First-principles data

1. AsGa4NP2 (Cm): r²SCAN shortest center-to-vertex distance in the P coordination polyhedron 2.300 Å, d_max from P to its first coordination shell 2.373 Å
2. AsIn4NPSb (Cm): r²SCAN shortest center-to-vertex distance in the P coordination polyhedron 2.548 Å, d_max from P to its first coordination shell 2.593 Å
3. As3La6P (Cm): r²SCAN shortest center-to-vertex distance in the P coordination polyhedron 2.920 Å, d_max from P to its first coordination shell 3.049 Å
4. Al3GaN2P2 (Pm): r²SCAN shortest center-to-vertex distance in the P coordination polyhedron 2.281 Å, d_max from P to its first coordination shell 2.365 Å